Calculations on an O atom (bonded to 1 In, 1 Ga and 1 Zn; 2.73 Å from the defect) at an O vacancy holding one H (charge +1; as H on metal; the missing O was bonded to 2 Ga and 1 Zn; nearest metals Ga at 1.7 Å, Zn at 2.2 Å, Ga at 2.9 Å, Ga at 3.0 Å and Zn at 3.3 Å) in amorphous multicomponent oxide with In, Ga and Zn cations in a mole ratio of 1:2:1 with HSE06 on r2SCAN geometries (remark: such values missed their lab check; a learned potential made the glass; includes a lasting rearrangement of the glass) yield an electric quadrupole coupling constant C_Q of the O-17 nucleus of 5.94 MHz. With r2SCAN, we obtain for a vacancy–Sn defect pair (V_O–Sn_Hf) in monoclinic hafnia (P21/c) (charge -2, on the O site with 3 Hf at 2.04 to 2.14 Å, atom: Hf with 6 O at 2.05 to 2.27 Å, 2.0 Å from the defect) (remark: the vacancy's electrons may be shared out unevenly) a ground-state q_Bader(Hf) of 2.36 e and a defect-induced change in the Bader charge on hafnium of -0.29 e.